Formula & Symmetry & Case & Method & Remark & Energy relative to the state initialized with parallel spins [meV per Co atom] \\
\hline
Ir5Co & Amm2 & spins up-down-up-down & BLYP & doubtful & 23.81 \\
Pd$_{2}$Co & Immm & spins up-up-down-down & DFT-r2SCAN & doubtful & 68.83 \\
Co$_{4}$RhNb & F-43m & spins up-up-down-down & MS-PBEl & doubtful & 169.4 \\
Pt$_{2}$CoMo & Pmm2 & spins up-up-down-down & DFT-r2SCAN & doubtful & 14.96 \\
Al$_{4}$Ir$_{3}$Co$_{2}$ & Pmmm & spins 120° spiral & DFT (LDA) & doubtful & 42.40 \\
W2Co2Ni3 & Cmmm & spins 120° spiral & DFT-r2SCAN & doubtful & 283.3 \\
CoRh$_{4}$Si$_{2}$ & R-3m & spins up-up-down & r2SCAN+SOC & doubtful & -198.1 \\
RuIr3Co4 & C2/m & spins 120° spiral & SOGGA & doubtful & 68.98 \\
γ′-Co$_{3}$Al & - & spins 120° order & DFT-PBEsol & doubtful & 44.58 \\
IrRhCoCu & P3m1 & spins up-up-down-down & DFT (LDA) & doubtful & 194.3 \\
CoIr$_{3}$Ru$_{3}$ & Cm & spins 120° spiral & DFT (LDA) & doubtful & 46.79 \\
Na$_{2}$CoF$_{2}$Cl$_{2}$ & C2/m & spins up-down-up-down & DFT-PBEsol & doubtful: the cells may be in different spin or electronic states, so their differences needn't come from the stated change & -41.72 \\